First-principles data

BCl_ads on molybdenum (111) / rev-vdW-DF2 (remark: some starts fell apart, so it may be short-lived) / total net Bader charge summed over the adsorbate atoms -0.84 e / adsorbate-induced work function change, one adsorbate per 1.2 nm² 0.06 eV / ω_max of the adsorbate (harmonic) 621 cm-1
amorphous Ta2O5 with 4.7 OH/nm², reaction O-H* + HfCp2Me2 → O-Hf(C5H5)Me2* + CpH (HfCp2Me2 = bis(cyclopentadienyl)dimethylhafnium), 1.27 nm² cell, gas at 10 Pa / transition-state theory on r2SCAN+rVV10 (remark: this method missed its lab check on sticking probabilities; one patch of a glass that a learned potential made; the slab has a lower form; with estimated vibrations) / log₁₀ of the net reaction rate per surface site (s⁻¹) at 150 °C, side reactions ignored -3.9 / log₁₀ of the net reaction rate per surface site (s⁻¹) at 250 °C, side reactions ignored -3.2 / log₁₀ of the net reaction rate per surface site (s⁻¹) at 350 °C, side reactions ignored -3.0 / log₁₀ of the net reaction rate per surface site (s⁻¹) at 450 °C, side reactions ignored -2.9
SiO2 (amorphous, dried, strained and exposed Si, free OH: 1.4/nm²), Cl atom (bonded to B; one of 3 alike) of intact adsorbed BCl3, coverage 0.69 per nm² / HSE06 ΔSCF on r2SCAN+rVV10 geometries (remark: not checked against measurements; one small patch, and a learned potential made the glass; the surface is metastable, as it has a lower form; at best metastable, as a reacted form is lower) / ΔBE(Cl 2p3/2) vs. Cl bonded to B in BCl3(g) -2.14 eV
amorphous Si3N4 with 4.3×10¹⁴ cm⁻² NH2 and 4.3×10¹⁴ cm⁻² NH, HfCl4 adsorbed on a full inhibitor layer of CF3COOH (bound by CF3COOH + NH2* → C2O2F3* + NH3; 3.4 per nm²), 1.16 nm² cell, gas at 10 Pa / transition-state theory on r2SCAN+rVV10 (remark: not checked against measurements; one patch of a glass that a learned potential made; the slab has a lower form; with estimated vibrations) / log10 of the equilibrium fractional coverage of the molecular (non-dissociated) precursor state at 250 °C, ignoring its reactions -4.2
clean (111) facet of Cu, reaction MeSH → SMe* + H* (by S-H scission; MeSH = methanethiol), 0.88 nm² cell / rev-vdW-DF2//r2SCAN+rVV10 (remark: not checked against measurements) / reaction energy before product desorption, relative to the separated reactants -1.17 eV
bare Si(100), with buckled dimers (p(2×2)), O atom (in C5MoO5; bonded to C; O-C 1.15 Å; one of 3 alike) of reacted Mo(CO)6 (split into C5MoO5 (on Si) and CO (on Si)), coverage 0.85 per nm² / r2SCAN+rVV10 (remark: other products may be lower) / height h above the top non-H atom of the adsorbate-free slab 1.9 angstrom
amorphous InGaZnO4, O atom (bonded to 1 In, 1 Ga and 1 Zn; to 1 In, 2 Ga and 1 Zn without the defect; 1.81 Å from the defect) at interstitial H (charge +1; as a hydroxyl; nearest metals Zn at 2.2 Å, Zn at 2.4 Å, In at 2.5 Å, Ga at 2.7 Å and Ga at 2.8 Å) / DFT (r2SCAN) (remark: such values missed their lab check; a learned potential made the glass) / NQCC C_Q for ¹⁷O 4.04 MHz / η (EFG) 0.84
reaction cyclo[C(CH2CH3)CH2CHCHCHCH]* → PhEt* + H* on Ru(10-11), PhEt: ethylbenzene / optB88-vdW//rev-vdW-DF2 (remark: not checked against measurements) / energy of reaction with all species adsorbed separately -0.66 eV
BCl3 adsorbed on GaN(0001), with OH on three in four of the top Ga atoms and H2O on the rest, coverage 0.95 per nm², intact / r2SCAN+rVV10 (remark: the slab has an unscreened polarization field; the surface is metastable, as it has a lower form; at best metastable, as a reacted form is lower in r2SCAN+rVV10; a bond of the surface opens) / q_ads (Bader, net) 0.07 e / adsorption-induced change in vacuum level, ΔE_vac 0.97 eV
Ge(110) surface with its remaining dangling bonds terminated by H, reaction Si2H5* → SiH* + SiH4(g) (elimination from an adsorbed fragment; the group's SiH3 leaves with one of its own H atoms) at two bonded surface atoms (Ge-Si2H5 and Ge-H), 1.36 nm² cell / transition-state theory on r2SCAN+rVV10 (remark: not checked against measurements; the products lie above the transition state) / log k (base 10, s⁻¹), 300 °C -2.3 / log k (base 10, s⁻¹), 400 °C 0.0 / log k (base 10, s⁻¹), 500 °C 1.7
(100) HfF4 with one additional HfF4 unit, reaction Hf* + F* + Hacac(g) → Hf(acac)* + HF(g) at the added Hf atom (originally bonded to 6 F), 1.52 nm² cell / RPBE//r2SCAN+rVV10 (remark: not checked against measurements) / ΔE_uptake of the ligand -0.51 eV
the Σ3 (55-1)/(117)[1-10] asymmetric tilt grain boundary in fluorite CoSi2 / LAK + Landauer transport (remark: the same calculation in r2SCAN missed its lab check on pure metals' clean boundaries; may depend on the cell's size) / RA 1.80 fΩ m² / mean electron reflectivity seen from the (55-1) grain 59.1 % / mean electron reflectivity seen from the (117) grain 58.4 % / ballistic Landauer conductance per unit area 0.3259 ×10¹⁵ S/m²
reaction BH(NH2)⁺(g) → BH(g) + NH2⁺(g) / ωB97M-V//ωB97X-D3(BJ) (remark: not checked against measurements) / 0 K dissociation energy 9.34 eV
gaseous (diisopropylamino)silane (SiH3(NiPr2)), N atom (bonded to 2 C and Si), isolated molecule / r2SCAN+rVV10 / r(N-C) 1.47 angstrom / r(N-Si) 1.72 angstrom
F-doped amorphous In-Ga-O (one F_O, In:Ga = 1:1), at an O site originally bonded to Ga at 1.83 Å, In at 2.09 Å, In at 2.10 Å / hybrid DFT (HSE06) (remark: a learned potential made the glass; not checked against measurements; one site in one model) / V_O filling energy per ½F2 (charge 0 vacant, +1 occupied, εF at the CBM, negative if energy is released) -4.47 eV / V_O filling energy per ½F2 (charge +2 vacant, +1 occupied, εF at the CBM, negative if energy is released) -3.84 eV
gas-phase dissociation AlMe2(iPr) → AlMe(iPr) + CH3 / ωB97M-V//ωB97X-D3(BJ) (remark: not checked against measurements) / BDE(0 K) 3.62 eV
Cu in place of one W atom in the top plane of the W(100) surface / BEEF-vdW on rescaled rev-vdW-DF2 geometries (remark: the same calculation in rev-vdW-DF2 missed its lab check on pure metals; a whole plane shifted sideways, so it may depend on the slab's size) / reaction energy ΔE for host + Cu(s) → Cu-substituted host + W(s) -0.52 eV / ΔE_seg (this site minus the equivalent site at 4.6 Å depth) -2.21 eV
monoclinic gallium(III) oxide, Sb(Ga), octahedral Ga site, charge +2, no free-carrier scattering, 1e20 defects/cm³, averaged over directions / PBEsol (partly with r2SCAN force constants) + T-matrix and Boltzmann transport (remark: the same calculation in r2SCAN missed its lab check on dopants that give free carriers; the defect's scattering is probably a little low) / lattice thermal conductivity κL at 200 K 24.6 W m⁻¹ K⁻¹ / lattice thermal conductivity κL at 400 K 11.4 W m⁻¹ K⁻¹ / lattice thermal conductivity κL at 600 K 7.52 W m⁻¹ K⁻¹
a shorted capacitor of polar (Pca21) Hf0.5Zr0.5O2 (001) between RhAl(110) electrodes, 8 cation planes thick, ordered alloy, CsCl-type RhAl strained to fit the film, abrupt single-domain model, polarization counted from cubic fluorite, at the interface that the polarization points toward / r2SCAN+rVV10 (remark: not checked against measurements) / N_contacts/A for Zr(film)–Rh(electrode) 7.6 per nm² / smallest interatomic separation between film-side Zr and electrode-side Rh 2.74 angstrom / mean separation of film Zr and electrode Rh atoms in contact across the interface 3.15 angstrom / N_contacts/A for Hf(film)–Rh(electrode) 5.0 per nm² / smallest interatomic separation between film-side Hf and electrode-side Rh 2.84 angstrom / mean separation of film Hf and electrode Rh atoms in contact across the interface 2.98 angstrom
hydroxylated α-Al2O3(0001) surface with 15.3 bridging OH groups per nm², C atom (in a molecule with no bond to the surface; bonded to H and 2 C; one of 5 alike) of intact adsorbed aniline, coverage 0.73 per nm² / r2SCAN ΔSCF on r2SCAN+rVV10 geometries / C 1s BE (vs. E_vac of the adsorbate-free surface, one-point calibration to experiment) 289.37 eV
polar orthorhombic (Pca21) Hf0.5Zr0.5O2 with Al on 3.12% of the cation sites and F on 1.56% of the anion sites, stress-free, one quasi-random Zr16Hf15AlO63F cell, uniform polarization reversal with the polar and spacer layers swapping roles / DFT-PBEsol (remark: the same calculation in r2SCAN+rVV10 missed its lab check; another path to the same state is lower; real films switch at far lower fields) / intrinsic coercive field from max. dE/dP along the path, forward switching 15.2 MV/cm / backward intrinsic coercive field (maximum-slope estimate from the switching path) 13.2 MV/cm
Al2O3/Al0.25Ga0.75N(0001) stack, Al atom (bonded to 3 O at 1.71 to 2.20 Å and 1 N at 1.90 Å; 2.5 Å from the defect's centre; 1.0 Å into the amorphous Al2O3 from the interface at the N face (000-1) of Al0.25Ga0.75N) at an O vacancy (charge +2; 1.1 Å into the amorphous Al2O3 from the interface at the N face (000-1) of Al0.25Ga0.75N) in a stack / hybrid DFT (HSE06) (remark: one small model of the interface; the glass has partly ordered; includes a wider rearrangement of the stack) / ground-state Al partial charge from intrinsic atomic orbitals 1.30 e
atomic C adlayer on Si-terminated NbSi2(10-12), 1.53 nm² cell / rev-vdW-DF2 (remark: the surface itself rearranges; at best metastable in rev-vdW-DF2) / work function Φ at 5.9 nm⁻² 4.82 eV / mean Bader charge per adsorbate at 5.9 per nm² -2.03 e / work function Φ at 8.5 nm⁻² 4.72 eV / mean Bader charge per adsorbate at 8.5 per nm² -2.08 e
free-standing (001) slab of tetragonal (P42/nmc) ZrO2 with 6 cation layers, indexed on a 3.6 × 3.6 × 5.2 Å cell, 2×1 cell, bare / r2SCAN+rVV10 (remark: not checked against measurements) / average nearest-neighbour bond length in cation plane 1 counted inwards from the surface (mean of upper and lower faces) 2.054 angstrom / average nearest-neighbour bond length in cation plane 2 counted inwards from the surface (mean of upper and lower faces) 2.117 angstrom / average nearest-neighbour bond length in cation plane 3 counted inwards from the surface (mean of upper and lower faces) 2.137 angstrom